DFT results

[r2SCAN+rVV10] vacancy-compensated La-doped Hf₀.₅Zr₀.₅O₂ in the antipolar Pbca structure, 6.25% La on cation sites, 1.56% V_O on O sites, clamped to the polar phase's (001) plane at -3% biaxial strain, in its own lowest orientation, one quasi-random Hf15Zr15La2O63 cell: V per cation = 33.47 Å^3, average in-plane stress (positive = tensile, negative = compressive) = -3.8 GPa
[HSE06 on r2SCAN+rVV10 geometries] freestanding ZrO₂ membrane with (010) faces and 6 cation layers, derived from the monoclinic P21/c polymorph, with 1 H2O taken up on each face per 27 Å² cell (remark: not checked against measurements): E_rel w.r.t. monoclinic P21/c bulk and H₂O(g) at 0 K = 172.3 meV per cation